With r2SCAN ΔSCF, we obtain for a Hf atom (bonded to 8 O at 2.07 to 2.42 Å; 3.3 Å into the amorphous HfO2 from the electrode's outer plane) in a stack of TiN(001)/a-HfO2/TiN(001) stack with 5.2 extra O atoms per nm² (remark: atoms' shifts narrowly missed their lab check; one small model of the interface; the stack has a lower, rebuilt form; the oxide's binding energies are probably too high) a Hf 4f BE shift vs. HfF4(g) (solid from EF, gas from E_vac) of -8.18 eV.
Calculations on a Hf atom (bonded to 5 O at 2.02 to 2.81 Å and 1 N at 2.15 Å; 2.3 Å into the amorphous HfO2 from the electrode's outer plane) in a stack of amorphous HfO2 capacitor with TaN(001) electrodes with LAK ΔSCF on r2SCAN geometries (remark: atoms' shifts narrowly missed their lab check; one small model of the interface; a final state screened by an electron from the metal, up to 1 eV under the poorly screened one; the oxide's binding energies are probably too high) yield a Hf 4f BE shift vs. HfF4(g) (solid from EF, gas from E_vac) of -8.94 eV.
Calculations on a Hf atom (bonded to 5 O at 1.96 to 2.69 Å and 1 Pt at 2.62 Å; 2.5 Å into the monoclinic HfO2(010) from the electrode's outer plane) in a stack of monoclinic HfO2(010) between Pt(111) electrodes with r2SCAN ΔSCF (remark: atoms' shifts narrowly missed their lab check; one small model of the interface; the oxide's binding energies are probably too high) yield a Hf 4f BE shift vs. HfF4(g) (solid from EF, gas from E_vac) of -9.62 eV.